Simulation summary

When D022 Al3Ti(112) with one adsorbed C atom per cell (110 Å² surface cell) is calculated with r2SCAN (remark: not checked against measurements), the k∥-conserving fraction of electron reflection is 0.47 and the probability of electron reflection into another band is 0.32.
When the reaction [C2H3O2]* + Hf(MeCp)2Me2 → Me* + [C2H3O2]Hf(MeCp)2Me (Hf(MeCp)2Me2 = dimethylbis(methylcyclopentadienyl)hafnium) at a full inhibitor layer of acetic acid (bound by AcOH + OH* → C2H3O2* + H2O; 3.4 per nm²) on a-SiO2 with an OH site density of 4.1 sites/nm² (simulation cell cross-section 1.45 nm²) is calculated with HSE06-D3(BJ)//r2SCAN+rVV10 (remark: not checked against measurements; one patch of a glass that a learned potential made; the separated products may be too high; the slab has a lower form), the ΔEr for non-interacting reactants going to non-interacting products is -0.31 eV.
We ran B2GP-PLYP-D3(BJ)//ωB97X-D3(BJ) on gaseous Fe(NO)2 (name: dinitrosyliron) (remark: not checked against measurements; a species has a lower electronic state than the one used; the ion may have a lower form) and found that its adiabatic electron affinity Eea is 1.12 eV and its anion vertical detachment energy is 1.96 eV.
When AlH adsorbed on Al/Ni-terminated NiAl(110) is calculated with rev-vdW-DF2, the q_Bader(ads) is 0.78 e, the work function change upon adsorption at one adsorbate per 0.94 nm² is -0.02 eV and the highest unscaled harmonic adsorbate frequency ω_max is 1868 cm⁻¹.
We ran r2SCAN+rVV10 on Hf(OMe)4 adsorbed on amorphous Si3N4 with 4.3 NH2 and 4.3 NH per nm² (adsorbed without dissociation, 0.86/nm²) (remark: one small patch, and a learned potential made the glass; the surface is metastable, as it has a lower form) and found that its deformation energy of the substrate is 1.48 eV, its ΔE_def of the adsorbate is 2.35 eV, its interaction energy between the deformed adsorbate and the deformed surface is -6.08 eV and its nonlocal dispersion contribution to the adsorption energy is -0.74 eV.
We ran ωB97X-D3(BJ) on gaseous GeCl3(OCH2CF3)⁺ (doublet, cation of: trichloro(2,2,2-trifluoroethoxy)germane) and found that its widest Cl–Ge–O angle is 104 deg.
We ran RPBE on Ru adatom (single) on Ru(0001), top layer Ru_3Sn in composition (remark: not checked against measurements; functionals disagree on its spin; the added element's arrangement is assumed) and found that its ΔE_hop, easy direction is 0.850 eV.
When the recoil ejection of F from the surface of initially bare Si(100), with buckled dimers (p(2×2)), then modified (added F: 10.2 per nm²) (kick along the outward normal to the F atom, which has 1 F-Si bond to the surface and is outermost, 1.18 nm² cell at 0 K) is calculated with r2SCAN molecular dynamics (remark: not checked against measurements), the outward E_kin of F after escape (estimate for 6.874 eV recoil) is 0.20 eV and the outward E_kin of F after escape (estimate for 8.321 eV recoil) is 1.92 eV.
We ran harmonic transition-state theory on r2SCAN+rVV10//rev-vdW-DF2 on the reaction O2* → 2 O* on Ir(111) precovered with 1.9 (EtCp) per nm² (1.61 nm² cell) (remark: the same calculation in rev-vdW-DF2 missed its lab check on clean surfaces' barriers) and found that its log10 kf(200 °C) in s⁻¹ is 11.0, its log10 kf(300 °C) in s⁻¹ is 11.4, its log10 kf(400 °C) in s⁻¹ is 11.6 and its base-10 logarithm of the per-site reverse rate constant in s⁻¹ at 300 °C and unit coverages is -10.7.
When an isolated pair of neutral Rh and Tl atoms (lowest electronic state found, spin-unrestricted) is calculated with scalar-relativistic r2SCAN, the difference between the numbers of majority- and minority-spin electrons at 0.4 Å is 2, the difference between the numbers of majority- and minority-spin electrons at 0.45 Å is 2, the difference between the numbers of majority- and minority-spin electrons at 0.6 Å is 0.00, the difference between the numbers of majority- and minority-spin electrons at 0.7 Å is 0.00, the difference between the numbers of majority- and minority-spin electrons at 0.8 Å is 0.00 and the difference between the numbers of majority- and minority-spin electrons at 0.9 Å is 0.00.
When tetrakis(dimethylamido)hafnium adsorbed on a full inhibitor layer of (diethylamino)trimethylsilane (bound by SiMe3(NEt2) + H* → SiC3H9* + C4H11N; 2.5 per nm²) on a-HfO2 with an OH site density of 6.7 sites/nm² (simulation cell cross-section 1.19 nm²) is calculated with optB88-vdW//r2SCAN+rVV10 (remark: not checked against measurements; one patch of a glass that a learned potential made), the adsorption energy for molecular (undissociated) adsorption, negative if favorable is -1.15 eV.
We ran PBEsol on r2SCAN geometries on slip by 1/3[1-100] on (0001) in ZnO [P63mc] (in the glide set, under 3% tensile strain along the plane's normal, counting the work against that constant stress) (remark: not checked against measurements) and found that its unstable stacking-fault energy, relaxed only along the normal is 804 mJ/m² and its generalized stacking fault energy (GSFE) at the end of the slip path, relaxed only normal to the fault plane is 43.3 mJ/m².
We ran ωB97M-V//r2SCAN+rVV10 with a CCSD(T) cluster correction on the reaction SiH2* → Si* + H2(g) (elimination from an adsorbed fragment; the group's H leaves with one of its own H atoms) bridging neighbouring atoms of two dimers in one row (Ge and Ge) on otherwise H-terminated Si(001)-(2×1) with a top layer of Ge (periodic surface cell, 2.36 nm²) (remark: not checked against measurements) and found that its forward activation energy is 2.17 eV and its reverse barrier from the adsorbed products is 0.88 eV.
When BH2N(CH3)2(a) → N(CH3)2(a) + BH2(a) on the tungsten (110) surface is calculated with harmonic transition-state theory on rev-vdW-DF2 (remark: this method missed its lab check on barriers; the barrier may be too low, as DFT didn't follow the whole path), the log10 kf(200 °C) in s⁻¹ is 2.6, the log10 kf(300 °C) in s⁻¹ is 4.6, the log10 kf(400 °C) in s⁻¹ is 6.1, the base-10 logarithm of the per-site reverse rate constant in s⁻¹ at 300 °C and unit coverages is 5.7 and the log₁₀ of the surface reaction probability per collision from the gas phase at 300 °C is 0.0.
We ran optB88-vdW//rev-vdW-DF2 on Al(N(CH3)2)Cl2 adsorbed on Al-terminated RuAl(100) (remark: the same calculation in rev-vdW-DF2 missed its lab check) and found that its surface binding energy of the adsorbate, Eb (negative if bound) is -2.96 eV and its formation energy referenced to solid Al and gas-phase CH4, NH3, HCl and H2 is -3.80 eV.
We ran HSE06 on H_i in amorphous InGaZnO4 with a low mass density of 5.53 g/cm³ (site average) (remark: a learned potential made the glass; not checked against measurements; some of its traps are shallow in r2SCAN, and may ionise in a larger cell) and found that its ΔE(hydride → OH beside 2 trapped e⁻, q = -1) is -0.49 eV.